Simulation summary

With r2SCAN+rVV10 with HSE06 band edges, we obtain for the wolframite-type InNbO$_4$(010)/trigonal SiO$_2$(10$\bar{1}$0) heterojunction a ΔE$_v$ (film relative to the substrate) of -0.460 eV and a ΔE$_c$ (film relative to the substrate) of -3.46 eV. Calculations on orthorhombic lanthanum scandium oxide (space group Pnma, No. 62) with an optimally tuned hybrid (PBE-based, with a spin-orbit correction) yield a calculated E$_g$,dir − E$_g$,fund (OT hybrid functional) of 0.00 eV. With a dielectric-dependent hybrid+SOC, we obtain for Sr$_{0.5}$Pb$_{0.5}$SnO$_3$/Ba$_{0.5}$Sr$_{0.5}$Zr$_{0.75}$Sn$_{0.25}$O$_3$, strained to SrHf$_{0.75}$Ti$_{0.25}$O$_3$ (001) a ΔE$_v$ (first layer relative to the second layer) of 1.00 eV, a calculated band gap E$_g$ of the first layer of 3.32 eV and a calculated band gap E$_g$ of the second layer of 6.15 eV. Calculations on the post-perovskite CaPtO$_3$(110)/tetragonal CuGaS$_2$(110) heterojunction with r2SCAN+rVV10 with HSE06 band edges yield a ΔE$_v$ (film relative to the substrate) of -0.436 eV and a ΔE$_c$ (film relative to the substrate) of 0.489 eV. With r2SCAN+rVV10 with HSE06 band edges, we obtain for the cubic AgCl(100)/rhombohedral CdCN$_2$(01$\bar{1}$2) heterojunction a ΔE$_v$ (film relative to the substrate) of -0.524 eV and a ΔE$_c$ (film relative to the substrate) of -1.76 eV. Calculations on L12 VRh$_3$(110) on top of orthorhombic Ca$_3$SiO(001) with r2SCAN+rVV10 with HSE06 band edges (remark: this method failed a lab check: a barrier's change between two metals on one substrate) yield an electron Schottky barrier of 0.691 eV and a hole Schottky barrier of -0.137 eV. Calculations on a vertical Mo$_{0.25}$W$_{0.75}$Te$_2$/HfSe$_2$ heterostructure of monolayers with HSE06 with r2SCAN's spin-orbit shift (remark: unreliable, as it has next to no gap) yield a calculated band gap E$_g$ of the bottom layer of 1.13 eV and a calculated band gap E$_g$ of the top layer of 1.22 eV. Calculations on an AlLu/a-ZrO$_2$ stack with r2SCAN (remark: a learned potential made the glass) yield a vacuum WF of the gate electrode with the dielectric removed of 3.23 eV and an unrelaxed W$_{sep}$ of 3.64 J/m^2.